Simulation summary

Hf3NbMo2N6 in R3, No. 146, W atom occupying a Hf lattice site (W_Hf) (site 3 of 3), 1 in 12 by r²SCAN+D3(BJ) => density of electronic states g(E) within roughly 0.4 eV on either side of the Fermi level 0.242 states/eV per atom
Ti10ZnSb5 in C2, neutral Ti-on-Sb antisite (next to 10 Ti), 32-atom cell by DFT-r2SCAN (remark: doubtful: the average over energy may be far from the value at the Fermi level itself, and can even change the other way) => density of electronic states g(E) within roughly 0.4 eV on either side of the Fermi level 0.870 states/eV per atom
Nb5Si2P in Fmmm, No. 69, Ge atom occupying a Si lattice site (Ge_Si), 1 in 8 by SOGGA11 => density of electronic states g(E) within roughly 0.4 eV on either side of the Fermi level 0.527 states/eV per atom
Ag2V3S6Te in P-62m, Zn substituting for Ag, 1 in 6 by DFT-PBEsol => density of electronic states g(E) within roughly 0.4 eV on either side of the Fermi level 0.335 states/eV per atom
SrCa3Rh in R-3m, No. 166, Zr atom occupying a Ca lattice site (Zr_Ca), 1 in 21 by DFT-PBEsol => density of electronic states g(E) within roughly 0.4 eV on either side of the Fermi level 0.760 states/eV per atom
Au6Ag in P4/mmm, Ni substituting for Ag, 1 in 4 by DFT (LDA) => density of electronic states g(E) within roughly 0.4 eV on either side of the Fermi level 0.318 states/eV per atom
PdNb2S6 in C2/m, N substituting for S (site 1 of 3), 1 in 18 by HSE06+D3(BJ) => density of electronic states g(E) within roughly 0.4 eV on either side of the Fermi level 0.133 states/eV per atom
Mn2GeS4 in I41/amd, No. 141, As atom occupying a S lattice site (As_S), 1 in 16 by DFT-r2SCAN => density of electronic states g(E) within roughly 0.4 eV on either side of the Fermi level 0.508 states/eV per atom, near-EF spin polarization 14.23 %, total magnetic moment per cell 30.2 μB, maximum local spin moment 3.690 μB
Cs3NaLa2Ru2O12 in P-4m2, No. 115 by DFT-PBEsol => density of electronic states g(E) within roughly 0.4 eV on either side of the Fermi level 0.504 states/eV per atom, enthalpy of mixing ΔH_mix from the Fm-3m end members Cs2LaRuO6 and Na2LaRuO6 0.585 meV per atom
Ti3VC2P2 in P3m1, No. 156 by DFT-HSE06 => density of electronic states g(E) within roughly 0.4 eV on either side of the Fermi level 0.333 states/eV per atom
Ti2TaGe in P4/mmm, No. 123, Pb atom occupying a Ge lattice site (Pb_Ge), 1 in 8 by MS0 => density of electronic states g(E) within roughly 0.4 eV on either side of the Fermi level 0.794 states/eV per atom
BaCaCuBiO5 in P4mm, No. 99, K atom occupying a Ca lattice site (K_Ca), 1 in 4 by DFT-HSE06 => density of electronic states g(E) within roughly 0.4 eV on either side of the Fermi level 0.052 states/eV per atom, near-EF spin polarization 11.88 %, maximum local spin moment 0.743 μB